a film of MnTe(0001) on P(010) was studied in r2SCAN+rVV10, where its ideal work of separation equals 0.220 J/m², its minimum atom–atom distance between film and substrate equals 3.57 Å and its interface dipole equals 0.0739 eV. Within r2SCAN+rVV10, a film of PbS(100) on Ge(100) is found to have an ideal work of separation of 0.770 J/m², a minimum atom–atom distance between film and substrate of 3.13 Å and an interface dipole of -0.636 eV. Within r2SCAN+rVV10, a film of Ba$_2$Nb$_5$O$_9$(001) on AlNbO$_4$(001) (remark: this method failed a lab check: work of separation) is found to have an ideal work of separation of 0.935 J/m². Immm K2PtS2(011) on P63mc AlN(10-10) was studied in r2SCAN+rVV10, where its ideal work of separation equals 0.691 J/m², its minimum atom–atom distance between film and substrate equals 2.55 Å and its interface dipole equals -2.13 eV. a film of Mn$_2$Au(110) on RbSmSe$_2$(10-14) was studied in r2SCAN+rVV10 (remark: this method failed a lab check: work of separation), where its ideal work of separation equals 0.876 J/m². Within r2SCAN+rVV10, Ta(110) deposited on tetragonal zirconia-structured HfO$_2$(101) (remark: this method failed a lab check: a work of adhesion's change between two substrates) is found to have an ideal work of separation of 2.31 J/m², a work of adhesion (capped at twice the metal surface energy) of 2.31 J/m² and a contact angle of 101 deg. Within r2SCAN+rVV10, Fm-3m Pd(111) grown on P63/mmc BaNiO3(10-10) (remark: this method failed a lab check: work of separation) is found to have an ideal work of separation of 0.953 J/m². a film of Au(110) on Ga$_2$AsP(100) [zincblende (110)] was studied in r2SCAN+rVV10 (remark: this method failed a lab check: work of separation), where its ideal work of separation equals 1.55 J/m². a film of RuS$_2$(100) on La$_2$O$_2$S(01-11) was studied in r2SCAN+rVV10, where its ideal work of separation equals 0.771 J/m², its minimum atom–atom distance between film and substrate equals 2.32 Å and its interface dipole equals 0.988 eV. a film of Li$_2$S(110) on InP(100), coincidence cell 4 was studied in r2SCAN+rVV10, where its ideal work of separation equals 0.626 J/m², its minimum atom–atom distance between film and substrate equals 2.59 Å and its interface dipole equals -0.703 eV. Within r2SCAN+rVV10, a film of HfSiS(001) on CaPtO$_3$(110) (remark: this method failed a lab check: work of separation) is found to have an ideal work of separation of 1.65 J/m². Within r2SCAN+rVV10, P63/mmc Ru(0001) on P-3m1 CaZn2P2(0001) (remark: this method failed a lab check: work of separation) is found to have an ideal work of separation of 2.29 J/m².